Calculated properties

Task: estimate the r²SCAN+rVV10 result for TlNdP₂S₇ (space group P2₁/c, No. 14).
Answer: shear modulus 14.1 GPa, modulus of elasticity in tension 36.4 GPa, Poisson coefficient 0.30, density 3.96 g/cm³, bulk modulus under hydrostatic loading 29.1 GPa and elastic anisotropy index Aᵁ 0.55